First-principles data

The reaction Se-Se + CH3OH → Se-OCH3 + H-Se of one molecule with one Se-Se bond in GeSe₂ (amorphous) (at one 2.35 Å bond picked as typical, with the attacked Se bonded to 1 Se and 1 Ge, and the leaving Se to 1 Se and 1 Ge at an angle of 100° to the bond, in the product) was studied in r²SCAN+rVV10 (remark: a learned potential made the glass), where its Bader effective charge of the Se being attacked equals 0.26 e, its AIM charge on the departing selenium atom equals -0.16 e, its Bader effective charge of the O atom originating from the molecule equals -1.00 e and its Bader charge on the transferred H atom equals -0.05 e.